Simulation summary

formula	system	method	mean Born dynamical charge of La [e]	mean Born dynamical charge of Zr [e]	mean Born dynamical charge of O [e]
polar orthorhombic Pca21 phase of ZrO2 in which lanthanum replaces 6.25% of the cations, filling consecutive cation planes normal to c one at a time, and 1.56% of the oxygen atoms are removed for charge balance	variable-cell relaxation to zero stress, Zr30La2O63 supercell	r2SCAN+rVV10	4.27	5.36	-2.69